r²SCAN predicts that a sheet of ordered W0.5Mo0.5Se0.75S0.25Te has a ΔE_mix vs. isostructural 2D WMoS2Te2 and 2D WMoSe2Te2 of -1.538 meV atom⁻¹.